Simulation summary

melt-quenched amorphous InGaZnO₄ (quench rate 270 K/ps), Ga atom (bonded to 4 O at 1.80 to 1.89 Å), sample 6, generated by quenching, no defect introduced; r2SCAN with semicore states (remark: such values missed their lab check; a learned potential made the glass); quadrupole coupling C_Q of ⁷¹Ga: 22.2 MHz